Calculated properties

Compound & Space group & System & Theory & Remark & Energy of formation [eV per atom] & expt. \\
\hline
ordered Sr$_{0.5}$Ca$_{0.5}$Te$_2$ & P4/nbm & - & DFT (LDA) & doubtful: it includes the strain energy of another functional's geometry & -1.15 & - \\
dehydroxylated pyrophyllite (Al$_2$Si$_4$O$_{11}$) & - & - & SevenNet-l3i5+D3(BJ) (machine-learned potential) & - & -2.86 & - \\
Ga2 In3 Sn2 & C2/m & - & DFT-HSE06 & doubtful: it includes the strain energy of another functional's geometry & 0.08 & - \\
Ir2Pd2CoNi3Si4 & Fmm2 & - & r2SCAN+rVV10 & - & -0.55 & - \\
O16 Ti3 W5 & P1 & - & TM & doubtful: it includes the strain energy of another functional's geometry & -2.20 & - \\
Ag1 O8 Sc1 Te2 & Cmmm & - & DFT-r2SCAN & - & -1.49 & - \\
tetragonal strontium zirconium trioxide & I4/mcm & - & WC & doubtful: it includes the strain energy of another functional's geometry & -3.39 & SrZrO3 (Pnma): formation enthalpy -1767.3 kJ/mol (298 K) \\
triplatinum tetroxide & Pm$\bar{3}$n & - & SOGGA & - & -0.49 & Pt3O4 (phase not stated): formation enthalpy -39 kcal/mol (298 K) \\
dilithium oxide & P4$_2$/mnm & - & SevenNet-0 (machine-learned potential) & - & -1.77 & Li2O (anti-fluorite, Fm-3m): formation enthalpy -142.6 kcal/mol (298 K) \\
Al1 Au1 Cu1 Mn1 & F$\bar{4}$3m & - & DFT-r2SCAN & doubtful: it includes the strain energy of another functional's geometry & -0.30 & - \\
Ni1 Si3 Zr3 & C2/m & - & r2SCAN+rVV10 & doubtful: it includes the strain energy of another functional's geometry & -0.99 & - \\
Al1 Bi1 S2 & P2/c & - & PET-OMat-S (machine-learned potential) & - & -0.74 & - \\
wurtzite-stannite Ag$_2$ZnSiS$_4$ & - & - & DFT-HSE06 & - & -0.61 & - \\
Ca2ZnCu11Ge4 & I4/mmm & - & DFT-HSE06 & - & -0.21 & - \\
Co2 In2 La3 Y1 & Cm & - & DFT-r2SCAN & - & -0.28 & - \\
Au1 Ga1 Sr4 & P4/mmm & - & PET-OMat-S (machine-learned potential) & - & -0.39 & - \\
Bi2 In3 O4 Sc1 & Amm2 & - & DFT-PBEsol & - & -1.29 & - \\
ordered GaP$_{0.5}$Sb$_{0.5}$ & C2/m & - & DFT-PBEsol & - & -0.04 & - \\
HfPt2Se3Te3 & Cm & sheet, 1 layer & r2SCAN+D3(BJ) & - & -0.60 & - \\
Cu2 Ge1 Se3 Te1 Zn1 & Cm & - & PET-MAD-S 1.6 (machine-learned potential) & - & -0.38 & - \\
Nb2Ni3Si & P63/mmc & - & DFT-r2SCAN & - & -0.47 & - \\
In2 Se3 Zr1 & P2$_1$/m & - & rVV10 & - & -0.84 & - \\
HfVSnS6 & Cm & sheet, 1 layer & rVV10 & - & -0.90 & - \\
Br1 F2 Rb1 & R$\bar{3}$m & - & DFT-PBEsol & - & -1.83 & - \\